Simulation summary

| compound | symmetry | case | method | remark | d(Ru–Ru) (most elongated Ru–Ru bond, shear strain γ = 29.8%) [Å] | d(Ru–Ru) (most elongated Ru–Ru bond, shear strain γ = 31.5%) [Å] |
|---|---|---|---|---|---|---|
| cubic Ru | Fm-3m | in shear on (110) along [1-10], other stresses relaxed | r2SCAN | past the first instability in r2SCAN | 2.939 | 2.964 |